Simulation summary

| formula | symmetry | case | theory | remark | result |
|---|---|---|---|---|---|
| YFe₂SiC | Cmcm | - | r²SCAN | - | net moment 0.0 μB/atom |
| Na9Fe4Mo5O24(PO4) | R3m | - | r2SCAN+U | - | largest atomic moment 3.78 μB; magnetisation 0.00 T; lead of parallel spins over the best other order -213 meV per magnetic atom |
| Ba₂CeZrO₆ | R-3 | - | r²SCAN | - | energy of formation -3.5 eV/atom |
| copper(III) oxide (Cu₂O₃) | R-3c | - | r²SCAN | - | volume 9 Å³/atom |
| MoNSeO₇ | P1 | - | r2SCAN+rVV10 | - | net moment 0.0 μB/atom |
| Y2Co2Se5 | Cm | - | r2SCAN+rVV10 | - | energy of formation -1.3 eV/atom |
| BeGe₂P₂ | C2 | - | r2SCAN+rVV10 | - | density 3.91 g/cm³; energy above competing phases 26 meV/atom; cohesive energy 4.07 eV/atom |
| Ba₄Au₂BiSb | P4/mmm | - | r2SCAN+rVV10 | - | volume 35 Å³/atom |
| Sr₃La₂As₄ | P2₁/c | - | r²SCAN | - | energy of formation -1.5 eV/atom |
| Mn₂RhPt(213) | I4/mmm | - | r²SCAN | - | work function 4.4 eV |
| Na₂Cd₁₂Se₂S₁₃ | P1 | start: HSE06 | derived from G0W0 from HSE06 | - | widening of HSE06's gap by G0W0 0.66 eV |
| Mn₃Fe₂Ir₂Ga | P-4m2 | - | r²SCAN | - | volume 13 Å³/atom |
| lithium perrhenate (LiReO₄) | F-43m | - | r²SCAN | - | net moment 0.0 μB/atom |
| Ba₂TaO₅ | P-1 | - | r²SCAN | the magnetic order is undecided | lead of parallel spins over the best other order 0.0 meV per magnetic atom |
| Ba₂MoSnAs₄ | P2₁ | - | r²SCAN | - | computed band gap 0.0 eV |
| ordered Mg₀.₇₅Zn₀.₂₅O | P-6m2 | - | r²SCAN | - | net moment 0.0 μB/atom |